FeIr2Rh (space group No. 25), (110) surface, 6.5 Å thin film
functional: PBEsol
remark: not the ground state
electronic density of states near the Fermi level (within about 0.2 eV): 1.215 states/eV per atom
spin polarization near the Fermi level: 3.31 %
maximum local spin moment: 2.711 Bohr magnetons

CoPt3Cu2 (space group No. 25), (110) surface, 8.7 Å thin film
functional: PBEsol
electronic density of states near the Fermi level (within about 0.2 eV): 1.075 states/eV per atom
spin polarization near the Fermi level: -36.46 %
maximum local spin moment: 1.966 Bohr magnetons

LaCoPdP2, slab model of the (110) surface, t_film ≈ 8 Å, surface ∥ parent {100}_tet, Ru replacing the outermost Co
functional: LDA
electronic density of states near the Fermi level (within about 0.2 eV): 0.691 states/eV per atom

Ca4IrPt (space group C2/c), (001) surface, 5.2 Å film
functional: MS-PBEl
electronic density of states near the Fermi level (within about 0.2 eV): 0.520 states/eV per atom

FeCoPt (space group No. 44)
functional: PBEsol
electronic density of states near the Fermi level (within about 0.2 eV): 1.128 states/eV per atom
mean Fermi speed: 2.734 10⁵ m/s
spin polarization near the Fermi level: -61.41 %
G_Hill: 84.25 GPa
VRH Young's modulus: 225.2 GPa
maximum local spin moment: 2.700 Bohr magnetons

boron arsenide, slab model of the (110) surface, approximately 12 Å thick, with P on the outermost As sites
functional: PBEsol
electronic density of states near the Fermi level (within about 0.2 eV): 0.063 states/eV per atom

YPd2Au8 (space group No. 12), (100) surface, 21.6 Å thin film
functional: MGGAC
electronic density of states near the Fermi level (within about 0.2 eV): 0.364 states/eV per atom

MgZr, slab model of the (001) surface, parent-cubic {100} orientation, thickness of about 10 Å, with replacement of the outermost magnesium by cadmium
functional: HSE06
electronic density of states near the Fermi level (within about 0.2 eV): 0.802 states/eV per atom

LaCuIn3 (space group No. 107), (100) surface, 6.8 Å thin film
functional: r2SCAN
remark: doubtful
electronic density of states near the Fermi level (within about 0.2 eV): 0.502 states/eV per atom

SrRuPF (space group No. 129)
functional: HISS
electronic density of states near the Fermi level (within about 0.2 eV): 0.147 states/eV per atom

La2AuZnSi2 (space group P-6m2), (11-20) surface, 8.5 Å film
functional: r2SCAN
electronic density of states near the Fermi level (within about 0.2 eV): 0.663 states/eV per atom

BaRh2Zn (space group No. 160), (11-20) surface, 6.6 Å thin film
functional: r2SCAN
electronic density of states near the Fermi level (within about 0.2 eV): 0.994 states/eV per atom

MgLaPdSi2 (space group No. 119)
functional: PBEsol
electronic density of states near the Fermi level (within about 0.2 eV): 0.250 states/eV per atom
G_Hill: 64.53 GPa
VRH Young's modulus: 160.0 GPa
stiffness matrix element C11: 164.5 GPa
stiffness matrix element C12: 70.42 GPa
stiffness matrix element C13: 67.60 GPa

Nb2W2Mo3 (space group No. 12), (100) surface, 9.9 Å thin film
functional: HSE03+SOC
electronic density of states near the Fermi level (within about 0.2 eV): 0.649 states/eV per atom

Ru3NiAl6 (space group No. 38), (010) surface, 6.5 Å thin film
functional: PBEsol
electronic density of states near the Fermi level (within about 0.2 eV): 0.609 states/eV per atom

Ta2MoN3 (space group No. 26), (110) surface, 8.2 Å thin film
functional: PBEsol
electronic density of states near the Fermi level (within about 0.2 eV): 0.412 states/eV per atom